Simulation summary

r2SCAN gives orthorhombic KMnC4Sb [Immm, no. 71] a heat of formation of -0.2 eV per atom.